Simulation summary

formula; symmetry; method; remark; result
Li(110) [Im-3m] on top of ZrSi2(021) [Cmcm], coincidence cell 3; -; r2SCAN+rVV10; -; "work per unit area to separate the interface into two free surfaces 2.01 J/m2; smallest cross-interface atomic separation 2.48 Å; work function of Li minus that of ZrSi2 -1.55 eV"
MgF2(110) [P42/mnm] on top of MgPdF6(21-3-2) [R-3]; -; r2SCAN+rVV10; -; "work per unit area to separate the interface into two free surfaces 0.844 J/m2; smallest cross-interface atomic separation 1.90 Å; interface dipole barrier 0.245 eV"
HfS3/InSe van der Waals heterostructure; -; r2SCAN+rVV10 with HSE06 band edges; this method failed a lab check: barrier for holes; barrier height for holes going from InSe to HfS3 0.0866 eV
SrIn2O4(001) [Pnma] on top of Si(110) [Fd-3m], coincidence cell 3; -; r2SCAN+rVV10; -; "work per unit area to separate the interface into two free surfaces 1.93 J/m2; smallest cross-interface atomic separation 1.71 Å; interface dipole barrier -1.77 eV"
SrP(10-10) [P-62m] on top of Lu2O3(110) [Ia-3]; -; r2SCAN+rVV10; -; "work per unit area to separate the interface into two free surfaces 1.36 J/m2; smallest cross-interface atomic separation 2.42 Å; interface dipole barrier 0.572 eV"
Sc3Te4; R3m; r2SCAN+rVV10; -; K0 34 GPa
Ti(0001) [P63/mmc] on top of AlInAs2(100) [P-4m2] [zincblende (110)]; -; r2SCAN+rVV10; -; "smallest cross-interface atomic separation 2.44 Å; interface dipole barrier -0.149 eV"
Al2Au2Nd(100) surface; P4/nmm; r²SCAN; -; electron work function 4.16 eV